Simulation summary

Crystal; Symmetry; Case; Theory; Result
molybdenum; Im-3m, no. 229; atomic sulfur adsorbed on the (110) surface, unreconstructed, with the step along [1-11], on the vicinal (5 4 -1) surface with terraces 11.5 Å wide, one S per 8.1 Å of step, with S at the step, bonded to 2 Mo of the terrace and 1 Mo of the step's foot; PBEsol; "height above the unrelaxed step edge -0.46 Å; offset from the unrelaxed step edge towards the lower terrace 2.98 Å; shortest S-Mo distance 2.41 Å"
titanium nitride; Fm-3m, no. 225; atomic nitrogen adsorbed on the (100) surface, unreconstructed, with the step along [010], on the vicinal (501) surface with terraces 10.5 Å wide, one N per 8.4 Å of step, with N at the step, bonded to 1 N of the step's edge, 1 Ti of the step's edge and 1 Ti of the terrace; PBEsol; "height above the unrelaxed step edge 1.18 Å; offset from the unrelaxed step edge towards the lower terrace -0.54 Å; shortest N-N distance 1.36 Å"
copper; Fm-3m, no. 225; Sb impurity on the (111) surface, unreconstructed, with the B step (close-packed, with a triangular microfacet), on the vicinal (332) surface with terraces 11.7 Å wide, one Sb per 7.6 Å of step, with Sb in place of a step-edge Cu atom; PBEsol; "height above the unrelaxed step edge 0.24 Å; offset from the unrelaxed step edge towards the lower terrace 0.09 Å; shortest Sb-Cu distance 2.60 Å"
Al; Fm-3m; solute In on the (111) surface, unreconstructed, with the B step (close-packed, with a triangular microfacet), on the vicinal (332) surface with terraces 13.1 Å wide, one In per 8.5 Å of step, with In in place of a top-layer Al atom at the step's foot; PBEsol; "height above the unrelaxed step edge -1.83 Å; offset from the unrelaxed step edge towards the lower terrace 1.08 Å; shortest In-Al distance 2.81 Å"